Cs$_4$AuHCl$_2$ (space group P2/m), Br$_\text{Cl}$ center (site 1 of 2), 1 of 8 replaced | MS-PBEl (remark: doubtful: it includes the strain energy of another functional's geometry) | substitutional energy 0.24 eV
TaMn$_2$Si (space group Fm$\bar{3}$m), v$_\text{Ta}$[0] center, 32-atom cell, μ$_i$ = μ$_i$(pure element) | MACE-MPA-0 (machine-learned potential) | energy of formation 2.83 eV
LaPdSi$_2$ (space group Cmcm) | DFT-HSE06 | mean atomic volume 19.5 Å³ per atom
NiAg$_2$Zn$_5$ (space group I4/mmm), v$_\text{Zn}$[0] center (13-fold site), 32-atom cell, μ$_i$ = μ$_i$(pure element) | MACE-MPA-0 (machine-learned potential) (remark: doubtful: it relaxed to a cell whose proportions differ from the given one's by over 8%) | energy of formation 0.32 eV
Pd$_6$SnSb$_2$ (space group P$\bar{6}$2m) | DFT-PBEsol | mean atomic volume 16.7 Å³ per atom
Co$_8$Pt$_3$ (space group C2/m), (100) surface plane, t$_{film}$ = 3.9 Å | PET-OMat-S (machine-learned potential) | surface formation energy 2.35 J/m²
Ga$_2$Al$_2$NP$_3$ (space group R3m), v$_\text{P}$[0] center (next to 3 Al and 1 Ga), cell size N$_{atoms}$ = 32 | DFT-r2SCAN | mean outward NN displacement Δr around the defect -0.132 Å | largest host-atom relaxation distance 0.259 Å
Hf2Ti2BiSb (space group I4mm) | DFT-r2SCAN | density of states N(E) averaged over approximately E$_F$ ± 0.2 eV 0.588 states/eV per atom
MgNi6Ge6 (space group P6/mmm), (10-11) surface, 7.6 Å film | DFT (LDA) | electron work function 4.70 eV
Fe$_3$Pt$_2$Pd (space group P2/m) | EAM (force field) (remark: without LO-TO splitting) | highest-frequency Γ mode without LO–TO splitting 253 cm⁻¹
Hf$_3$Zr$_3$MnSn$_2$ (space group P31m), Sn$_\text{i}$[0] center, 27-atom cell, μ$_i$ = μ$_i$(pure element) | DFT-r2SCAN | energy of formation 2.96 eV
In2GaSb3 (space group Imm2), (010) surface, 6.8 Å film | PET-OMat-S (machine-learned potential) | surface formation energy 0.38 J/m²
HfZr2N (space group Cmc21), (100) surface, 8.0 Å film | rev-vdW-DF2 | electron work function 3.32 eV
hcp Ni (space group P6$_3$/mmc), (10$\bar{1}$1) surface plane, t$_{film}$ = 7.5 Å | DFT-PBEsol | density of states N(E) averaged over approximately E$_F$ ± 0.2 eV 1.996 states/eV per atom | DOS spin polarization near E$_F$ -83.00 % | largest atomic spin magnetic moment 0.686 μB
PtNiCu$_3$ (space group Imm2), (110) surface plane, t$_{film}$ = 6.3 Å | DFT-PBEsol | surface formation energy 1.76 J/m²
L12 TiAl$_3$ (space group Pm$\bar{3}$m), Pb$_\text{Al}$ center, 1 of 24 replaced | PET-MAD-S 1.6 (machine-learned potential) | substitutional energy 2.04 eV
MoPt$_4$ (space group I4/mmm), (110) surface plane, t$_{film}$ = 5.8 Å | r2SCAN+SOC | electron work function 5.25 eV
BaCu$_2$Al (space group P6$_3$/mmc), (10$\bar{1}$0) surface plane, t$_{film}$ = 7.4 Å | DFT-r2SCAN | electron work function 3.00 eV
Sn$_5$BiSb$_4$ (space group I4/mmm) | DFT (LDA) (remark: doubtful: it includes the strain energy of another functional's geometry) | E$_{form}$ 0.04 eV/atom
SrYAgSSe$_2$ (space group Cmcm) | DFT-PBEsol (remark: without LO-TO splitting) | highest-frequency Γ mode without LO–TO splitting 258 cm⁻¹
Cu$_5$Sn (space group Cmmm), (100) surface plane, t$_{film}$ = 5.7 Å | DFT-PBEsol | surface formation energy 1.41 J/m²
ordered Ta$_2$W$_{2.5}$Mo$_{0.5}$ (space group P4/mmm), Hf$_\text{Ta}$ center (site 1 of 2), 1 of 16 replaced | vdW-DF-cx | density of states N(E) averaged over approximately E$_F$ ± 0.4 eV 0.624 states/eV per atom
ZrNbCo4 (space group F-43m) | TM | density of states N(E) averaged over approximately E$_F$ ± 0.4 eV 1.473 states/eV per atom | DOS spin polarization near E$_F$ -19.53 % | largest atomic spin magnetic moment 0.543 μB
LaCuNiGe$_2$ (space group Cmme), Si$_\text{Ge}$ center (5-fold site), 1 of 12 replaced | DFT-r2SCAN | substitutional energy -0.01 eV
V$_4$C$_3$ (space group Cmmm) | rev-vdW-DF2 | density of states N(E) averaged over approximately E$_F$ ± 0.4 eV 0.603 states/eV per atom
WSi (space group P4/nmm), As$_\text{Si}$ center, 1 of 16 replaced | DFT-HSE06 | density of states N(E) averaged over approximately E$_F$ ± 0.4 eV 0.235 states/eV per atom
Zr$_2$V$_3$IrGa$_2$ (space group Imm2) | r2SCAN+rVV10 (remark: doubtful: it includes the strain energy of another functional's geometry) | energy of mixing ΔE$_{mix}$ (reference states: Zr$_5$IrGa$_2$ and V$_5$IrGa$_2$, both in space group I4/mmm) 122.8 meV/atom
Mn$_4$RuCo$_3$ (space group Pmmm), Zn$_\text{Co}$ center (site 1 of 2), 1 of 12 replaced | DFT-r2SCAN | density of states N(E) averaged over approximately E$_F$ ± 0.4 eV 0.758 states/eV per atom | DOS spin polarization near E$_F$ 51.82 % | total magnetization of the cell 63.86 μB | largest atomic spin magnetic moment 3.330 μB
TiNi$_2$CuAl$_2$ (space group Amm2), (010) surface plane, t$_{film}$ = 6.3 Å | DFT-r2SCAN | calculated electronic band gap 0.00 eV
ordered MoOBr$_{1.5}$Cl$_{2.5}$ (space group P1) | revTPSS (remark: doubtful: it includes the strain energy of another functional's geometry) | E$_{form}$ -0.96 eV/atom
Ca$_3$MgIn (space group Cmcm), (001) surface plane, t$_{film}$ = 10.9 Å | PET-OMAD-S (machine-learned potential) | surface formation energy 0.54 J/m²
FeRhS$_4$ (space group P2$_1$/c) | SevenNet-0 (machine-learned potential) | mean atomic volume 14.6 Å³ per atom